## tetragonal AgAuGa4 (space group P4/mmm, no. 123)
r2SCAN meta-GGA results
wavelength of the dip in reflectivity: 670 nm
reflectance at the local minimum of the reflection spectrum: 59 %

## tetragonal IrAuSn4 (space group P4/mmm, no. 123)
r2SCAN meta-GGA results
wavelength of the dip in reflectivity: 440 nm
reflectance at the local minimum of the reflection spectrum: 49 %

## tetragonal Y2Ru5AlSi2 (space group P4/mbm, no. 127)
r2SCAN meta-GGA results
wavelength of the dip in reflectivity: 610 nm
reflectance at the local minimum of the reflection spectrum: 41 %

## tetragonal Cs3Tl2Br7 (space group I4/mmm, no. 139)
r2SCAN+rVV10 results
wavelength of the dip in reflectivity: 440 nm
reflectance at the local minimum of the reflection spectrum: 8 %

## hexagonal NbVSe4 (space group P-6m2, no. 187)
r2SCAN+rVV10 results
wavelength of the dip in reflectivity: 520 nm
reflectance at the local minimum of the reflection spectrum: 33 %

## Sc4Pt7Ga6 (space group Im-3m)
r2SCAN meta-GGA results
wavelength of the dip in reflectivity: 520 nm
reflectance at the local minimum of the reflection spectrum: 44 %

## tetragonal Mg6PdSn (space group P4/mmm, no. 123)
r2SCAN meta-GGA results
wavelength of the dip in reflectivity: 530 nm
reflectance at the local minimum of the reflection spectrum: 69 %

## tetragonal ScTaAg (space group P4/nmm, no. 129)
r2SCAN meta-GGA results
wavelength of the dip in reflectivity: 420 nm
reflectance at the local minimum of the reflection spectrum: 46 %

## Sr4Zn3Sb8 (space group I-42m)
r2SCAN+rVV10 results
wavelength of the dip in reflectivity: 560 nm
reflectance at the local minimum of the reflection spectrum: 22 %

## Hf3NiAu2Zn3 (space group P-62m)
r2SCAN meta-GGA results
wavelength of the dip in reflectivity: 520 nm
reflectance at the local minimum of the reflection spectrum: 53 %

## La2CuGa10 (space group I4/mmm)
r2SCAN meta-GGA results
wavelength of the dip in reflectivity: 400 nm
reflectance at the local minimum of the reflection spectrum: 62 %

## orthorhombic Sr2IrZn (space group Amm2, no. 38)
r2SCAN meta-GGA results
wavelength of the dip in reflectivity: 410 nm
reflectance at the local minimum of the reflection spectrum: 43 %

## orthorhombic MgSb3 (space group Pmm2, no. 25)
r2SCAN+rVV10 results
wavelength of the dip in reflectivity: 420 nm
reflectance at the local minimum of the reflection spectrum: 52 %

## orthorhombic Y2As (space group Cmcm, no. 63)
r2SCAN+rVV10 results
wavelength of the dip in reflectivity: 480 nm
reflectance at the local minimum of the reflection spectrum: 29 %

## orthorhombic BaZnAs2 (space group Cmcm, no. 63)
r2SCAN+rVV10 results
wavelength of the dip in reflectivity: 690 nm
reflectance at the local minimum of the reflection spectrum: 29 %

## tetragonal YMg4Pd15 (space group P4/mmm, no. 123)
r2SCAN meta-GGA results
wavelength of the dip in reflectivity: 530 nm
reflectance at the local minimum of the reflection spectrum: 53 %

## orthorhombic Ti2PtAl (space group Immm, no. 71)
r2SCAN meta-GGA results
wavelength of the dip in reflectivity: 660 nm
reflectance at the local minimum of the reflection spectrum: 50 %

## trigonal Sr3CuFe2O9 (space group P-3m1, no. 164)
r2SCAN+U results
wavelength of the dip in reflectivity: 550 nm
reflectance at the local minimum of the reflection spectrum: 19 %

## tetragonal ordered Mg0.25Zn0.75Ni (space group P4/mmm, no. 123)
r2SCAN meta-GGA results
wavelength of the dip in reflectivity: 400 nm
reflectance at the local minimum of the reflection spectrum: 32 %

## HoTe3 (space group Cmcm)
r2SCAN+rVV10 results
wavelength of the dip in reflectivity: 460 nm
reflectance at the local minimum of the reflection spectrum: 26 %

## monoclinic Ca5Ir2Zn5 (space group C2/m, no. 12)
r2SCAN meta-GGA results
wavelength of the dip in reflectivity: 430 nm
reflectance at the local minimum of the reflection spectrum: 47 %

## monoclinic Au3Zn2In2 (space group C2/m, no. 12)
r2SCAN meta-GGA results
wavelength of the dip in reflectivity: 430 nm
reflectance at the local minimum of the reflection spectrum: 67 %

## tetragonal BaAu6Sb2 (space group P4/mmm, no. 123)
r2SCAN meta-GGA results
wavelength of the dip in reflectivity: 670 nm
reflectance at the local minimum of the reflection spectrum: 51 %

## orthorhombic LaRhAg (space group Pmma, no. 51)
r2SCAN meta-GGA results
wavelength of the dip in reflectivity: 410 nm
reflectance at the local minimum of the reflection spectrum: 46 %